Simulation summary

At the r2SCAN level, interstitial O in Zr6Ge2Si (#189) shows a binding energy E_b of one inserted O atom of 4.37 eV, a relaxation volume Ω_rel of an interstitial oxygen atom of 6.6 Å^3 and a change in total magnetization of the cell upon insertion of one O atom of 0.00 μ_B.

At the r2SCAN level, interstitial O in ordered HfSb0.5As0.5 (#187) shows a binding energy E_b of one inserted O atom of 3.05 eV, a relaxation volume Ω_rel of an interstitial oxygen atom of 7.5 Å^3 and a change in total magnetization of the cell upon insertion of one O atom of 0.00 μ_B.